First-principles data

compound; system; method; remark; theoretical dopant-induced band-gap change ΔE_g between host-derived band edges [eV]
P-4m2 Si3Ge doped with 1.5×10²¹ cm⁻³ Pb (4.17% of the Si sites); ordered alloy, periodic neutral dopants, site beside 2 Si and 2 Ge, undoped r2SCAN lattice, site symmetry mm2, no SOC; HSE06 on r2SCAN geometries; "this method missed its lab check; another form is close in energy, and other methods may prefer it"; -0.107
S-doped GaP (F-43m, 7.7×10²⁰ cm⁻³, 3.12% of P sites substituted); periodically doped with neutral impurities, r2SCAN cell parameters from before doping, excluding SOC; TASK on r2SCAN geometries; the same calculation in HSE06 missed its lab check; 0.002
In-doped Si (Fd-3m, 3.9×10²⁰ cm⁻³, 0.781 at.% substitutional In); periodically doped with neutral impurities, r2SCAN cell parameters from before doping, excluding SOC; HSE06 on r2SCAN geometries; this method missed its lab check; -0.148
diamond (Fd-3m) with Ge on 0.781% of the C sites (1.4×10²¹ cm⁻³); periodic array of neutral dopants, at the undoped r2SCAN lattice, no spin-orbit coupling; HSE06 on r2SCAN geometries; this method missed its lab check; -0.139
Sn-doped AlAs (F-43m, 6.8×10²⁰ cm⁻³, 3.12% of Al sites substituted); periodically doped with neutral impurities, r2SCAN cell parameters from before doping, excluding SOC; DFT-r2SCAN; "the same calculation in HSE06 missed its lab check; its carriers are neither clearly free nor bound"; -0.014
SiGe (F-43m) with Mg on 3.12% of the Si sites (7.3×10²⁰ cm⁻³); ordered alloy, periodic array of neutral dopants, at the undoped r2SCAN lattice, no spin-orbit coupling; DFT-r2SCAN; the same calculation in HSE06 missed its lab check; -0.202
P-substituted In2O3 (Ia-3, 3.12% of In atoms replaced, dopant density 9.5×10²⁰ cm⁻³); periodic neutral impurity centers of point group 2, first coordination shell of 6 O, pristine r2SCAN lattice vectors, non-SOC calculation; HSE06 on r2SCAN geometries; this method missed its lab check; -0.254
hexagonal 2H-MoSe2 (P63/mmc) with Se sites 1% occupied by I (3.2×10²⁰ dopants/cm³); layered bulk crystal, periodic neutral dopants, pristine r2SCAN+rVV10 cell, no SOC; r2SCAN on r2SCAN+rVV10 geometries; the same calculation in HSE06 missed its lab check; -0.045
hexagonal 2H-MoS2 (P63/mmc) with S sites 1% occupied by Cl (3.7×10²⁰ dopants/cm³); bulk layered crystal, periodic neutral dopants, undoped r2SCAN+rVV10 lattice, site symmetry m, no SOC; LAK on r2SCAN+rVV10 geometries; "not checked against measurements; another form is close in energy, and other methods may prefer it; other states lie between the host-like edges"; -0.007
tantalum-doped α-Ga2O3, R-3c, with Ta substituting for 1.56% of the Ga atoms (6.5×10²⁰ /cm³); periodic array of neutral dopants, undoped r2SCAN lattice, site symmetry 1, no SOC; TASK on r2SCAN geometries; "the same calculation in HSE06 missed its lab check; another form is close in energy, and other methods may prefer it; dopant states pin the Fermi level, so the carrier count is an estimate"; 0.036
Cu-doped CdTe (F-43m, 4.5×10²⁰ cm⁻³, 3.12% of Cd sites substituted); periodic impurity array (q = 0), undoped r2SCAN+rVV10 latt. params., w/o SOC; DFT-r2SCAN; the same calculation in HSE06 missed its lab check; -0.102
AlAs (space group F-43m) doped with C to 1.4×10²¹ cm⁻³ (6.25% substitution of Al); periodically doped with neutral impurities, r2SCAN cell parameters from before doping, excluding SOC; LAK on r2SCAN geometries; not checked against measurements; -0.085